| Formula | Space group | Case | Functional | Remark | Result |
|---|---|---|---|---|---|
| amorphous InGaZnO_x (In/Ga/Zn molar ratio 1/4/1) | - | O atom (bonded to 1 In, 1 Ga and 2 Zn; 3.69 Å from the defect) at interstitial H (charge -1; as H on metal; nearest metals Ga at 1.7 Å, Ga at 1.8 Å, Ga at 2.7 Å, Ga at 2.9 Å and Zn at 3.2 Å) | DFT (r2SCAN) | not checked against measurements; a learned potential made the glass; usually not the lowest form at this charge; without the cell's charged background, about 0.2 eV higher per unit of positive charge; with the core hole its sign may differ | ΔEB(O 1s, initial state) with respect to the pristine-film O average -0.33 eV; ΔEB(O 1s, initial state) with respect to the same site in the defect-free cell -0.29 eV |
| an adlayer of CH3CH(CH2)CH3 on Al-terminated NiAl(100) | - | 1.0 nm² cell | r2SCAN+rVV10//rev-vdW-DF2 | not checked against measurements; a forced packing, past saturation | ΔEf per adsorbate at 6.0 nm^-2 vs. CH4(g) and H2(g), mean 2.63 eV; ΔEf per adsorbate at 7.0 nm^-2 vs. CH4(g) and H2(g), mean 3.26 eV; ΔEf per adsorbate at 8.0 nm^-2 vs. CH4(g) and H2(g), mean 4.40 eV |
| amorphous In-Zn-O with In:Zn = 2:1 | - | O atom (bonded to 3 In; 3.92 Å from the defect) at interstitial H (charge +1; as a hydroxyl; nearest metals In at 2.6 Å, In at 2.6 Å, In at 2.9 Å, In at 3.4 Å and In at 3.5 Å) | HSE06 on r2SCAN geometries | such values missed their lab check; a learned potential made the glass | C_Q(¹⁷O) 4.49 MHz |
| alpha-Al2O3 | R-3c | Pt_Al, charge -1, spin 1, about C3 symmetry, nucleus: O with 3 Al at 1.81 to 1.95 Å and 1 Pt at 2.22 Å, 2.22 Å from the atom with the most spin, mean of 3 alike | r2SCAN on HSE06 geometries | - | ¹⁷O nuclear quadrupole coupling e²Qq/h 2.06 MHz; Voronoi spin population of the atom 0.108 electrons |